Relaxed structures from a DFT study of the gas-phase oxidative addition Ir(acac)(CO)2 + HBr → IrH(acac)Br(CO)2; acac: acetylacetonate

They can include metastable forms and fragments. Learned potentials proposed many of the starting structures.

A free molecule (1 Br, 7 C, 8 H, 1 Ir and 4 O atoms, singlet), relaxed in ωB97X-D3(BJ):
21
pbc="F F F"
Ir 1.703 -0.14 0.691
Br 2.052 -0.939 -1.713
C -1.09 2.526 -1.218
H -2.153 2.449 -1.482
H -0.927 3.397 -0.567
H -0.499 2.68 -2.134
C -0.579 1.287 -0.534
O 0.605 1.404 -0.071
C -1.391 0.147 -0.455
H -2.38 0.213 -0.907
C -1.06 -1.059 0.178
C -2.057 -2.185 0.212
H -3.042 -1.883 -0.164
H -2.147 -2.563 1.241
H -1.667 -3.007 -0.41
O 0.045 -1.329 0.758
C 2.685 -1.579 1.405
O 3.252 -2.466 1.827
C 3.211 0.987 0.627
O 4.102 1.684 0.569
H 1.337 0.376 2.147
